Calculated properties

Sr₂Mn₃Bi₂O₂ in I4/mmm was studied in r²SCAN, where its N_4d(E_F) of Sr in states/(eV·Sr atom) equals 0.094, its N_3d(E_F) of Mn in states/(eV·Mn atom) equals 0.33, its N_6s(E_F) of Bi in states/(eV·Bi atom) equals 0.003, its N_6p(E_F) of Bi in states/(eV·Bi atom) equals 0.007 and its N_2p(E_F) of O in states/(eV·O atom) equals 0.052. Within r²SCAN, LaScSi in P4/nmm is found to have a N_5d(E_F) of La in states/(eV·La atom) of 0.64, a N_4f(E_F) of La in states/(eV·La atom) of 0.069, a N_3d(E_F) of Sc in states/(eV·Sc atom) of 0.82 and a N_3p(E_F) of Si in states/(eV·Si atom) of 0.092. Within r²SCAN, Pd₆ScO₈ in Fm-3m is found to have a N_4d(E_F) of Pd in states/(eV·Pd atom) of 0.91, a N_3d(E_F) of Sc in states/(eV·Sc atom) of 0.091 and a N_2p(E_F) of O in states/(eV·O atom) of 0.21. PtIn₂ in Fm-3m was studied in r²SCAN, where its N_5d(E_F) of Pt in states/(eV·Pt atom) equals 0.21, its N_5s(E_F) of In in states/(eV·In atom) equals 0.065 and its N_5p(E_F) of In in states/(eV·In atom) equals 0.34. Cu12Ga3Ge in P4/mmm was studied in r²SCAN, where its N_3d(E_F) of Cu in states/(eV·Cu atom) equals 0.11, its N_4s(E_F) of Ga in states/(eV·Ga atom) equals 0.090, its N_4p(E_F) of Ga in states/(eV·Ga atom) equals 0.48, its N_4s(E_F) of Ge in states/(eV·Ge atom) equals 0.10 and its N_4p(E_F) of Ge in states/(eV·Ge atom) equals 0.49. Within r²SCAN, Mn₃Fe₉C₄ in P1 is found to have a N_3d(E_F) of Mn in states/(eV·Mn atom) of 0.45, a N_3d(E_F) of Fe in states/(eV·Fe atom) of 0.40 and a N_2p(E_F) of C in states/(eV·C atom) of 0.15. Within r²SCAN, Zr2VRh5 in Pbam is found to have a N_4d(E_F) of Zr in states/(eV·Zr atom) of 0.25, a N_3d(E_F) of V in states/(eV·V atom) of 1.11 and a N_4d(E_F) of Rh in states/(eV·Rh atom) of 0.42. Ca₃Mg₃In₂ in P-62m was studied in r²SCAN, where its N_3d(E_F) of Ca in states/(eV·Ca atom) equals 0.48, its N_5s(E_F) of In in states/(eV·In atom) equals 0.031 and its N_5p(E_F) of In in states/(eV·In atom) equals 0.65. Ta₂NbRu₃ in Pmma was studied in r²SCAN, where its N_5d(E_F) of Ta in states/(eV·Ta atom) equals 0.67, its N_4d(E_F) of Nb in states/(eV·Nb atom) equals 0.38 and its N_4d(E_F) of Ru in states/(eV·Ru atom) equals 0.33. CuPd₂Te₂ in Ibam was studied in r²SCAN, where its N_3d(E_F) of Cu in states/(eV·Cu atom) equals 0.17, its N_4d(E_F) of Pd in states/(eV·Pd atom) equals 0.48, its N_5s(E_F) of Te in states/(eV·Te atom) equals 0.032 and its N_5p(E_F) of Te in states/(eV·Te atom) equals 0.71. Within r²SCAN+rVV10, YSnBi in Cmcm is found to have a N_4d(E_F) of Y in states/(eV·Y atom) of 0.40, a N_5s(E_F) of Sn in states/(eV·Sn atom) of 0.018, a N_5p(E_F) of Sn in states/(eV·Sn atom) of 0.20, a N_6s(E_F) of Bi in states/(eV·Bi atom) of 0.041 and a N_6p(E_F) of Bi in states/(eV·Bi atom) of 0.30. In₂TiTa₂S₆ in C2/m was studied in r²SCAN, where its N_5s(E_F) of In in states/(eV·In atom) equals 0.072, its N_5p(E_F) of In in states/(eV·In atom) equals 0.22, its N_3d(E_F) of Ti in states/(eV·Ti atom) equals 1.17, its N_5d(E_F) of Ta in states/(eV·Ta atom) equals 0.62 and its N_3p(E_F) of S in states/(eV·S atom) equals 0.093. MgPd4Cu3 in P4/mmm was studied in r²SCAN, where its N_4d(E_F) of Pd in states/(eV·Pd atom) equals 0.13 and its N_3d(E_F) of Cu in states/(eV·Cu atom) equals 0.13. Within r²SCAN, Sc₂Ge in P4/nmm is found to have a N_3d(E_F) of Sc in states/(eV·Sc atom) of 0.70, a N_4s(E_F) of Ge in states/(eV·Ge atom) of 0.003 and a N_4p(E_F) of Ge in states/(eV·Ge atom) of 0.13. Within r²SCAN, Ru2VGe in P4/mmm is found to have a N_4d(E_F) of Ru in states/(eV·Ru atom) of 0.17, a N_3d(E_F) of V in states/(eV·V atom) of 0.99, a N_4s(E_F) of Ge in states/(eV·Ge atom) of 0.033 and a N_4p(E_F) of Ge in states/(eV·Ge atom) of 0.018. Within r²SCAN+rVV10, RbNiPuSe₃ in P2₁/m is found to have a N_3d(E_F) of Ni in states/(eV·Ni atom) of 0.69, a N_6d(E_F) of Pu in states/(eV·Pu atom) of 0.061, a N_5f(E_F) of Pu in states/(eV·Pu atom) of 2.81 and a N_4p(E_F) of Se in states/(eV·Se atom) of 0.080. IrZn₄ in I4/m was studied in r²SCAN, where its N_5d(E_F) of Ir in states/(eV·Ir atom) equals 0.54 and its N_3d(E_F) of Zn in states/(eV·Zn atom) equals 0.008. Ag4AuGa in Amm2 was studied in r²SCAN, where its N_4d(E_F) of Ag in states/(eV·Ag atom) equals 0.044, its N_5d(E_F) of Au in states/(eV·Au atom) equals 0.059, its N_4s(E_F) of Ga in states/(eV·Ga atom) equals 0.098 and its N_4p(E_F) of Ga in states/(eV·Ga atom) equals 0.41. Within r²SCAN+rVV10, Ag5Sn2Te7 in C2 is found to have a N_4d(E_F) of Ag in states/(eV·Ag atom) of 0.18, a N_5s(E_F) of Sn in states/(eV·Sn atom) of 0.011, a N_5p(E_F) of Sn in states/(eV·Sn atom) of 0.042, a N_5s(E_F) of Te in states/(eV·Te atom) of 0.004 and a N_5p(E_F) of Te in states/(eV·Te atom) of 0.56. TiTa₂Mn₃ in P4/mmm was studied in r²SCAN, where its N_3d(E_F) of Ti in states/(eV·Ti atom) equals 0.19, its N_5d(E_F) of Ta in states/(eV·Ta atom) equals 0.14 and its N_3d(E_F) of Mn in states/(eV·Mn atom) equals 0.59. Ca₅MgGa₆ in Immm was studied in r²SCAN, where its N_3d(E_F) of Ca in states/(eV·Ca atom) equals 0.25, its N_4s(E_F) of Ga in states/(eV·Ga atom) equals 0.043 and its N_4p(E_F) of Ga in states/(eV·Ga atom) equals 0.34. Within r²SCAN, Pd₅SnBi in P4/mmm is found to have a N_4d(E_F) of Pd in states/(eV·Pd atom) of 0.28, a N_5s(E_F) of Sn in states/(eV·Sn atom) of 0.11, a N_5p(E_F) of Sn in states/(eV·Sn atom) of 0.18, a N_6s(E_F) of Bi in states/(eV·Bi atom) of 0.042 and a N_6p(E_F) of Bi in states/(eV·Bi atom) of 0.74. Ce₂AsTe₃ in P-4m2 was studied in r²SCAN+rVV10, where its N_5d(E_F) of Ce in states/(eV·Ce atom) equals 0.059, its N_4f(E_F) of Ce in states/(eV·Ce atom) equals 0.49, its N_4s(E_F) of As in states/(eV·As atom) equals 0.024, its N_4p(E_F) of As in states/(eV·As atom) equals 0.38, its N_5s(E_F) of Te in states/(eV·Te atom) equals 0.010 and its N_5p(E_F) of Te in states/(eV·Te atom) equals 0.10. Ti2GeSi3 in C2221 was studied in r²SCAN, where its N_3d(E_F) of Ti in states/(eV·Ti atom) equals 0.75, its N_4s(E_F) of Ge in states/(eV·Ge atom) equals 0.013, its N_4p(E_F) of Ge in states/(eV·Ge atom) equals 0.13 and its N_3p(E_F) of Si in states/(eV·Si atom) equals 0.12. Co₂CuAl₃ in P4/mmm was studied in r²SCAN, where its N_3d(E_F) of Co in states/(eV·Co atom) equals 0.37, its N_3d(E_F) of Cu in states/(eV·Cu atom) equals 0.058 and its N_3p(E_F) of Al in states/(eV·Al atom) equals 0.14. MnRu₂Ir₅ in I4/mmm was studied in r²SCAN, where its N_3d(E_F) of Mn in states/(eV·Mn atom) equals 0.45, its N_4d(E_F) of Ru in states/(eV·Ru atom) equals 0.94 and its N_5d(E_F) of Ir in states/(eV·Ir atom) equals 0.70. Ba3Au2In in P4/mmm was studied in r²SCAN, where its N_5d(E_F) of Ba in states/(eV·Ba atom) equals 0.77, its N_5d(E_F) of Au in states/(eV·Au atom) equals 0.046, its N_5s(E_F) of In in states/(eV·In atom) equals 0.054 and its N_5p(E_F) of In in states/(eV·In atom) equals 1.09. Within r²SCAN, ScMg₃Au₂ in Pmc2₁ is found to have a N_3d(E_F) of Sc in states/(eV·Sc atom) of 1.30 and a N_5d(E_F) of Au in states/(eV·Au atom) of 0.050. Within r²SCAN, PrRu₂B₂ in Fddd is found to have a N_5d(E_F) of Pr in states/(eV·Pr atom) of 0.29, a N_4d(E_F) of Ru in states/(eV·Ru atom) of 0.59 and a N_2p(E_F) of B in states/(eV·B atom) of 0.18. BaCu2Si2 in Cmcm was studied in r²SCAN, where its N_5d(E_F) of Ba in states/(eV·Ba atom) equals 0.42, its N_3d(E_F) of Cu in states/(eV·Cu atom) equals 0.13 and its N_3p(E_F) of Si in states/(eV·Si atom) equals 0.51. Within r²SCAN, Gd₂Ni₇ in R-3m is found to have a N_5d(E_F) of Gd in states/(eV·Gd atom) of 0.37, a N_4f(E_F) of Gd in states/(eV·Gd atom) of 0.018 and a N_3d(E_F) of Ni in states/(eV·Ni atom) of 0.73. Within r²SCAN, Y2Ir2Si in C2/c is found to have a N_4d(E_F) of Y in states/(eV·Y atom) of 0.84, a N_5d(E_F) of Ir in states/(eV·Ir atom) of 0.37 and a N_3p(E_F) of Si in states/(eV·Si atom) of 0.37.